Within optB88-vdW//rev-vdW-DF2, the bond-breaking step HCHO* → CH$_{2}$* + oxygen adatom on rhodium (111) with a preadsorbed PF$_{3}$ density of 3.0 nm⁻² (1.01 nm² cell) (remark: the same calculation in rev-vdW-DF2 missed its lab check on clean surfaces' barriers; any barrier to entering the layer is left out) is found to have an energy of the transition state relative to the gas-phase reactant of -0.10 eV.

Within RPBE//rev-vdW-DF2, Al(CH$_{3}$)$_{2}$F* dissociation into Al(CH$_{3}$)F* and CH$_{3}$* on Pt(111) (remark: further bonds break past the saddle) is found to have an energy of the transition state relative to the gas-phase reactant of -1.04 eV.

Within rev-vdW-DF2, the reaction RuF5* → RuF4* + F* on Ru(0001) precovered with 15.7 Zn per nm² (1.02 nm² cell) (remark: this method missed its lab check on clean surfaces' barriers) is found to have an energy of the transition state relative to the gas-phase reactant of -2.68 eV and an energy of the transition state less that on the clean surface, both relative to the gas of 1.46 eV.

Within optB88-vdW//rev-vdW-DF2, the reaction HCOOH* → HCO* + OH* on Ir(111) precovered with 2.9 PF3 per nm² (1.03 nm² cell) (remark: the same calculation in rev-vdW-DF2 missed its lab check on clean surfaces' barriers; any barrier to entering the layer is left out) is found to have an energy of the transition state relative to the gas-phase reactant of -0.37 eV.

Within r²SCAN+rVV10//rev-vdW-DF2, HCOOH* dissociation into HCO* and OH* on Mo(110) with 3.6 preadsorbed PF$_{3}$ per nm² (1.12 nm² cell) (remark: the same calculation in rev-vdW-DF2 missed its lab check on clean surfaces' barriers; any barrier to entering the layer is left out) is found to have an energy of the transition state relative to the gas-phase reactant of -1.74 eV.

Within r²SCAN+rVV10//rev-vdW-DF2, the reaction Ni(CH2CHCH2)(Cp)* → Ni(cyclo[CCHCHCHCH])(CH2CHCH2)* + H* on Ni-terminated δ-Ni2Si(100) (axes b < a < c) precovered with 1.9 CH2CHCH2 per nm² (1.05 nm² cell) (remark: the same calculation in rev-vdW-DF2 missed its lab check on clean surfaces' barriers; the barrier may be too high, as the path starts above the reactants' lowest state) is found to have an energy of the transition state relative to the gas-phase reactant of -1.03 eV.

the reaction Cu(dmap)2* → Cu(dmap)* + dmap* on Al-terminated θ-CuAl2(001) precovered with 2.7 CH3CH(CH2)CH3 per nm² (1.83 nm² cell, dmap: 1-dimethylamino-2-propoxide) was studied in r²SCAN+rVV10//rev-vdW-DF2 (remark: the same calculation in rev-vdW-DF2 missed its lab check on clean surfaces' barriers; the surface itself rearranges; the layer rearranges into a higher form than its reference, and a lower one may exist; the search may have missed a lower arrangement of the layer; any barrier to entering the layer is left out), where its energy of the transition state relative to the gas-phase reactant equals -4.60 eV.

Si$_{3}$H$_{8}$* splitting into SiH$_{3}$SiH$_{2}$* and SiH$_{3}$* on the (111) facet of C54-TiSi$_{2}$, Si-terminated, with 3.7 N(CH$_{3}$)$_{2}$ per nm² preadsorbed (1.36 nm² cell) was studied in RPBE//rev-vdW-DF2 (remark: the layer rearranges into a higher form than its reference, and a lower one may exist; a lower path, on which other bonds change too, may exist; any barrier to entering the layer is left out), where its energy of the transition state relative to the gas-phase reactant equals 2.49 eV.

Within optB88-vdW//rev-vdW-DF2, the surface reaction AlH(CH$_{3}$)$_{2}$* → Al(CH$_{3}$)$_{2}$* + H* on aluminum-terminated Al$_{3}$Ti(110) precovered with 3.6 N(CH$_{3}$)$_{2}$/nm² (1.4 nm² cell) (remark: the same calculation in rev-vdW-DF2 missed its lab check on clean surfaces' barriers; the layer rearranges into a higher form than its reference, and a lower one may exist; any barrier to entering the layer is left out; only an estimate, as no saddle converged) is found to have an energy of the transition state relative to the gas-phase reactant of -1.18 eV.

the reaction CoCp(CO)2* → Co(cyclo[CCHCHCHCH])(CO)2* + H* on Si-terminated CoSi2(111) precovered with 2.7 N(CH3)2 per nm² (1.49 nm² cell) was studied in RPBE//rev-vdW-DF2, where its energy of the transition state relative to the gas-phase reactant equals 2.00 eV and its energy of the transition state less that on the clean surface, both relative to the gas equals 0.92 eV.

AlH(CH$_{3}$)$_{2}$* → Al(CH$_{3}$)$_{2}$* + H* on Ir-precovered Al/Ir-terminated IrAl(110) (15.6 Ir/nm²) (1.02 nm² cell) was studied in optB88-vdW//rev-vdW-DF2 (remark: the same calculation in rev-vdW-DF2 missed its lab check on clean surfaces' barriers), where its energy of the transition state relative to the gas-phase reactant equals -2.86 eV.

the decomposition of AlI$_{3}$* to AlI$_{2}$* + I* over Al/Ni-terminated NiAl(110) in the presence of coadsorbed PF$_{3}$ (3.2 nm⁻²) (0.94 nm² cell) was studied in r²SCAN+rVV10//rev-vdW-DF2 (remark: the same calculation in rev-vdW-DF2 missed its lab check on clean surfaces' barriers; the saddle has no imaginary mode on a rigid slab; the layer rearranges into a higher form than its reference, and a lower one may exist; any barrier to entering the layer is left out; an earlier saddle may be higher; the top lies below the separated reactants or products), where its energy of the transition state relative to the gas-phase reactant equals -1.68 eV.

AlCl3* dissociation to AlCl2* and Cl* on the Al/Sc-terminated Al3Sc(111) surface with 10.3 preadsorbed Sc atoms per nm² (simulation cell of 1.16 nm² in the surface plane) was studied in rev-vdW-DF2 (remark: this method missed its lab check on clean surfaces' barriers; the surface itself rearranges; the program warned about an electronic state), where its energy of the transition state relative to the gas-phase reactant equals -3.97 eV and its energy of the transition state less that on the clean surface, both relative to the gas equals -2.25 eV.

Within optB88-vdW//rev-vdW-DF2, the reaction Ru(acac)2(CO)2* → Ru(acac)(CO)2* + acac* on Al-terminated RuAl(100) precovered with 14.9 Al per nm² (1.61 nm² cell, acac: acetylacetonate) (remark: the same calculation in rev-vdW-DF2 missed its lab check on clean surfaces' barriers; the layer is metastable; DFT didn't follow the whole path) is found to have an energy of the transition state relative to the gas-phase reactant of -1.38 eV.

the decomposition of SiH$_{3}$N(CH$_{3}$)$_{2}$* to SiH$_{2}$N(CH$_{3}$)$_{2}$* + H* over Co/Si-terminated CoSi(100) in the presence of coadsorbed PF$_{3}$ (4.3 nm⁻²) (1.17 nm² cell) was studied in rev-vdW-DF2 (remark: this method missed its lab check on clean surfaces' barriers), where its energy of the transition state relative to the gas-phase reactant equals -1.05 eV and its energy of the transition state less that on the clean surface, both relative to the gas equals 0.93 eV.

the reaction NiCp(NO)* → Ni(cyclo[CCHCHCHCH])(NO)* + H* on Ni/Si-terminated NiSi(111) precovered with 4.3 I per nm² (1.16 nm² cell) was studied in optB88-vdW//rev-vdW-DF2 (remark: the same calculation in rev-vdW-DF2 missed its lab check on clean surfaces' barriers; the barrier may be too high, as the path starts above the reactants' lowest state; the layer rearranges into a higher form than its reference, and a lower one may exist), where its energy of the transition state relative to the gas-phase reactant equals -0.01 eV and its energy of the transition state less that on the clean surface, both relative to the gas equals 1.09 eV.

AlH(CH$_{3}$)$_{2}$* → AlH(CH$_{3}$)* + CH$_{3}$* on F-precovered (11.9 nm⁻²) Al/Rh-terminated RhAl(110) (1.01 nm² cell) was studied in r²SCAN+rVV10//rev-vdW-DF2 (remark: the same calculation in rev-vdW-DF2 missed its lab check on clean surfaces' barriers; the layer has a lower arrangement that the search missed; the surface itself rearranges; may include a further rebuilding of the surface), where its energy of the transition state relative to the gas-phase reactant equals -3.37 eV.

Within RPBE//rev-vdW-DF2, the reaction SiH3N(CH3)2* → SiH2N(CH3)2* + H* on Si-terminated tetragonal MoSi2(112) precovered with 4.0 N(CH3)2 per nm² (1.24 nm² cell) (remark: the surface itself rearranges) is found to have an energy of the transition state relative to the gas-phase reactant of 2.53 eV.